DFT-HSE06 gives Li4TiS4 in I-42m, tetragonal a ΔH_f of -1.46 eV atom⁻¹.
r²SCAN+D3(BJ) predicts that LaAuO3 in R-3c, rhombohedral has a ΔH_f of -1.81 eV atom⁻¹.